{"formula": "Cu₂PbTe₃", "sg": "Imm2", "xc": "r²SCAN+SOC", "V/N [Å³/atom]": 29.8}
{"formula": "ScSbSe", "sg": "P4/nmm", "case": "+4.5% uniaxial strain along [001]", "xc": "DFT-LDA", "calculated band gap [eV]": 0.00}